Simulation summary

According to r2SCAN+rVV10, the reaction Ti(NMe2)4 → C8H23N4Ti* + H* (by C-H scission; Ti(NMe2)4 = tetrakis(dimethylamido)titanium) at a full inhibitor layer of aniline (bound by aniline → C6H6N* + ½ H2; 1.9 per nm²), less one molecule per cell, on Ru(0001) (clean surface) (1.57 nm² supercell) has a q_B(reacting Ru, TS) from Bader charge analysis of 0.04 e, a q_B(reacting C, TS) from Bader charge analysis of 0.22 e and a q_B(reacting H, TS) from Bader charge analysis of -0.03 e.